{"compound": "SnPbFeTaO6", "space_group": "F-43m", "method": "PBE", "remark": "not the ground state; doubtful: it includes the strain energy of another functional's geometry", "energy relative to the composition-weighted average of Pb2FeTaO6 and Sn2FeTaO6 in their Fm-3m forms [meV atom⁻¹]": 0.116}